diamond cubic Si (space group Fd-3m), S on Si's site next to Zn on Si's site, charge +1, spin 1/2, about Cs symmetry, nucleus: Si with 3 Si at 2.33 to 2.35 Å and 1 Zn at 2.34 Å, 3.97 Å from the atom with the most spin
functional: r2SCAN on HSE06 geometries
remark: probably depends on the cell's size; rough, as it's sensitive to the k-mesh; the isotropic part lacks core polarization
isotropic hyperfine constant a(²⁹Si): 6.31 MHz
axial component b of the ²⁹Si hyperfine tensor (A∥ = a + 2b): -1.36 MHz

3C-SiC, Rh_Si, 3C polytype, charge 0, spin 1/2, about C3v symmetry, nucleus: Si with 4 C at 1.86 to 1.89 Å, 3.12 Å from the atom with the most spin, mean of 3 alike
functional: r2SCAN on HSE06 geometries
remark: the isotropic part lacks core polarization
isotropic hyperfine constant a(²⁹Si): -9.98 MHz
axial component b of the ²⁹Si hyperfine tensor (A∥ = a + 2b): -1.09 MHz